When a surface Zr atom (bonded to 6 O, and to N of the adsorbate; 1.5 Å below the adsorbate-free surface's top heavy atom) beside the adsorbed product of the step O-Hf(NMe2)3* + H2O → O-Hf(NMe2)2(OH)* + HNMe2 (earlier: Hf(NMe2)4 binds at O-H and loses NMe2 as HNMe2) on hydroxylated monoclinic ZrO2(-111), with 4.5 bridging OH per nm² (coverage 0.75 per nm²) is calculated with r2SCAN on r2SCAN+rVV10 geometries (remark: the product may have lower forms), the ground-state QTAIM charge of Zr is 2.65 e and the Bader charge on core-ionised Zr, counting the hole's positive charge is 2.68 e.